According to PBEsol ΔSCF on HSE06 geometries, a Hf atom (bonded to 1 H at 1.84 Å and 5 O at 1.92 to 2.30 Å; bonded to the added H; 2.0 Å into the amorphous HfO2 from the SiO2/HfO2 interface nearest the channel's lower face) at interstitial H (charge -1; 0.3 Å into the amorphous HfO2 from the SiO2/HfO2 interface nearest the channel's lower face) in a stack of HfO2/SiO2 bilayer on (110) silicon (remark: atoms' shifts narrowly missed their lab check; one small model of the interface; a final state kept from drawing electrons into an empty level; the frozen core made Hf's shifts 21% too large in test molecules) has a Hf 4f XPS peak shift toward higher binding energy from the average position inside the amorphous HfO2 before the defect is introduced of -1.17 eV, an initial-state term of the Hf 4f XPS chemical shift, measured from the mean peak position within the amorphous HfO2 layer of the model without the defect of -1.20 eV and a final-state shift ΔEFS(Hf 4f) vs. the mean line inside a-HfO2 without the defect of 0.03 eV.
According to HSE06 ΔSCF on r2SCAN geometries, Hf at the Si position next to P at the Si position (HfSi–PSi) in beta-trisilicon tetranitride (charge +1, atom: Hf with 5 N at 1.98 to 2.78 Å, part of the defect) (remark: such values missed their lab check, which had only other elements; the frozen core may make Hf's shifts 10 to 20% too large) has a Hf 4f binding energy minus that of hafnium substituting for silicon in charge state 0 of 0.67 eV.
According to r2SCAN ΔSCF on HSE06 geometries, a Hf atom (bonded to 5 O at 1.91 to 2.21 Å and 1 H at 2.35 Å; bonded to the added H; 2.9 Å into the amorphous Hf0.5Zr0.5O2 from the SiO2/Hf0.5Zr0.5O2 interface nearest the channel's lower face) at interstitial H (charge -1; 4.7 Å into the amorphous Hf0.5Zr0.5O2 from the SiO2/Hf0.5Zr0.5O2 interface nearest the channel's lower face) in a stack of Hf0.5Zr0.5O2/SiO2 bilayer on (001) silicon (remark: atoms' shifts narrowly missed their lab check; one small model of the interface; without the defect, a final state kept from drawing electrons into an empty level; a final state kept from drawing electrons into an empty level; the frozen core made Hf's shifts 21% too large in test molecules) has a defect-induced shift in the Hf 4f binding energy of the same atom of -0.11 eV.
According to LAK ΔSCF on r2SCAN geometries, a Hf atom (bonded to 1 N at 2.03 Å and 5 O at 2.11 to 2.21 Å; bonded to the added N; 3.2 Å into the monoclinic HfO2(010) from the electrode's outer plane) at N on O's site (4.5 Å into the monoclinic HfO2(010) from the electrode's outer plane) in a stack of Mo(110)–monoclinic HfO2(010)–Mo(110) junction with O added at an areal density of 5.6 nm⁻² (remark: atoms' shifts narrowly missed their lab check; one small model of the interface; the shift's zero is unsure by a few tenths of an eV; the frozen core made Hf's shifts 21% too large in test molecules) has a binding-energy shift of the Hf 4f photoelectron line from its mean position in defect-free m-HfO2(010) at 3–5.5 Å from the metal of -0.81 eV.
According to PBEsol ΔSCF on r2SCAN geometries, La at the Hf position next to S at the O position (LaHf–SO) in baddeleyite-type hafnium dioxide (charge +1, on the O site with 3 Hf at 2.04 to 2.14 Å, atom: Hf with 6 O at 2.03 to 2.26 Å and 1 S at 2.52 Å, 2.3 Å from the defect) (remark: such values missed their lab check, which had only other elements; the frozen core may make Hf's shifts 10 to 20% too large) has a Hf 4f core-level shift relative to the perfect crystal of 0.19 eV.
At the HSE06 ΔSCF level, a Hf atom (bonded to 5 O at 1.99 to 2.16 Å; 2.4 Å from the defect's centre; 0.4 Å into the amorphous HfO2 from the interface) at an O vacancy (charge +2; 0.6 Å into the amorphous InGaZn4O7 from the interface) in a stack of a-HfO2 on a-InGaZn4O7 (remark: atoms' shifts narrowly missed their lab check; one small model of the interface; includes a wider rearrangement of the stack; the frozen core made Hf's shifts 21% too large in test molecules) shows a defect-induced shift in the Hf 4f binding energy of the same atom of 0.44 eV.
At the PBEsol ΔSCF on HSE06 geometries level, a Hf atom (bonded to 1 H at 1.90 Å and 7 O at 2.02 to 2.54 Å; bonded to the added H; 0.8 Å into the orthorhombic Hf0.5Zr0.5O2 from the interface) at an O vacancy with added 2 H (charge 0; 0.9 Å into the orthorhombic Hf0.5Zr0.5O2 from the interface) in a stack of o-phase Hf0.5Zr0.5O2(100) on an amorphous SiO2 layer (remark: atoms' shifts narrowly missed their lab check; one small model of the interface; the alloy is an ordered stand-in; the frozen core made Hf's shifts 21% too large in test molecules) shows a chemical shift of the Hf 4f line relative to its mean in defect-free orthorhombic Hf0.5Zr0.5O2 of 0.30 eV, a ΔEIS(Hf 4f) relative to the mean line in defect-free o-Hf0.5Zr0.5O2 of 0.27 eV and a Hf 4f final-state shift relative to the mean line of the defect-free orthorhombic Hf0.5Zr0.5O2 interior of 0.03 eV.
According to PBEsol ΔSCF on r2SCAN geometries, a Hf atom (bonded to 6 O at 2.04 to 2.47 Å and 1 H at 2.05 Å; bonded to the added H; 2.9 Å into the monoclinic HfO2(001) from the electrode's outer plane) at interstitial H (1.8 Å into the monoclinic HfO2(001) from the electrode's outer plane) in a stack of Ti3AlC(001)/monoclinic HfO2(001)/Ti3AlC(001) (remark: atoms' shifts narrowly missed their lab check; one small model of the interface; the stack's own moments are left out; without the defect, a final state screened by an electron from the metal, up to 1 eV under the poorly screened one; a final state screened by an electron from the metal, up to 1 eV under the poorly screened one; the frozen core made Hf's shifts 21% too large in test molecules) has a defect-induced shift in the Hf 4f binding energy of the same atom of -0.01 eV, an initial-state Hf 4f binding energy shift relative to the same atom in the defect-free structure of 0.01 eV and a Hf 4f chemical shift due to final-state effects, relative to the same atom in the defect-free system of -0.02 eV.
According to HSE06 ΔSCF, a Hf atom (bonded to 5 O at 1.96 to 2.40 Å; 1.8 Å from the defect's centre; 1.3 Å into the monoclinic HfO2 from the interface) at an O vacancy (charge -2; 2.5 Å into the monoclinic HfO2 from the interface) in a stack of monoclinic HfO2(001) on amorphous SiO2 (remark: atoms' shifts narrowly missed their lab check; one small model of the interface; the frozen core made Hf's shifts 21% too large in test molecules) has a defect-induced shift in the Hf 4f binding energy of the same atom of -2.64 eV.